DFT results

B$_{4}$NP$_{3}$ [R3m]
functional: PET-MAD-S 1.6 (machine-learned potential)
formation energy: -0.35 eV/atom

Co$_{2}$IrPd$_{2}$Si$_{5}$ [P4mm], 6 GPa
functional: PBEsol
change in volume: -2.608 %

ordered Ge$_{0.5}$Sn$_{0.5}$S$_{2}$ [I-4]
functional: r2SCAN
volume: 26.5 Å³/atom

Ba2SrZr3O9 [Pmm2]
functional: MACE-MPA-0 (machine-learned potential)
bulk modulus: 145 GPa

O3-NaRhO$_{2}$
functional: r2SCAN
remark: doubtful
hole mass (harmonic mean over directions): 4.279 m_e

ordered ScCl$_{1.5}$Br$_{1.5}$ [R3]
functional: SevenNet-0+D3(BJ) (machine-learned potential)
bulk modulus: 12 GPa

Ba$_{2}$LaNbO$_{6}$ [C2/m], biaxial ε$_{∥}$ = +1.5%, (010) plane
functional: PET-OMat-S (machine-learned potential)
energy relative to the unstrained cell: 4.689 meV/atom
mean in-plane stress, positive in tension: 2.916 GPa

rock-salt NbC [Fm-3m], using the NbN cell parameters
functional: WC
density of states within about 0.2 eV of the Fermi level: 0.346 states/eV per atom
mean Fermi velocity: 8.440 10⁵ m/s

ordered GaP$_{0.8}$As$_{0.2}$ [Imm2]
functional: PET-OMat-S+D3(BJ) (machine-learned potential)
shear modulus (Hill average): 48.10 GPa
Young's modulus (Hill average): 119.7 GPa

ordered W$_{0.75}$Mo$_{0.25}$Se$_{0.5}$Te$_{1.5}$ [Pm]
functional: r2SCAN
density of states within about 0.4 eV of the Fermi level: 0.232 states/eV per atom

ordered GaTe$_{0.25}$Se$_{0.25}$S$_{0.5}$ [P3m1], biaxial ε$_{∥}$ = -3%, (0001) plane
functional: PET-MAD-S 1.6+D3(BJ) (machine-learned potential)
energy relative to the unstrained cell: 17.09 meV/atom
mean in-plane stress, positive in tension: -3.978 GPa

ordered Sn$_{1.5}$Ge$_{0.5}$C [I-4m2]
functional: PBEsol
volume: 19.5 Å³/atom